Calculated properties

1. aqueous [GeCl(OH)2]⁻, trigonal pyramidal, singlet: ωB97M-V/SMD//B3LYP-D4 with no outer waters partial charge on Ge from IAO population analysis 0.71 e, net charge on the Cl ligand from IAO population analysis -0.61 e, average IAO charge per hydroxide ligand -0.55 e, most positive IAO partial charge among the hydrogen atoms 0.384 e